Calculations on sodium strontium thallium chloride (NaSr2TlCl6) (space group #146) with PET-OMAD-S (machine-learned potential) yield a shear modulus (Hill average) of 6.63 GPa, a Young's modulus (Hill average) of 18.12 GPa, an elastic constant C11 of 32.89 GPa, an elastic constant C12 of 20.94 GPa, an elastic constant C13 of 18.96 GPa and an elastic constant C33 of 25.10 GPa. With PET-OMAD-S (machine-learned potential), we obtain for CaIn2As2 (space group R-3m) a shear modulus (Hill average) of 28.40 GPa, a Young's modulus (Hill average) of 71.38 GPa, an elastic constant C11 of 96.21 GPa, an elastic constant C12 of 25.02 GPa, an elastic constant C13 of 27.70 GPa and an elastic constant C33 of 87.16 GPa. With r2SCAN, we obtain for the Ir-Ru compound Ir3Ru (space group #44) a volume of 14.1 Å³ per atom. With PBEsol, we obtain for AgTeO (space group P1) (-1% biaxial strain in the (001) plane) a calculated band gap of 0.49 eV.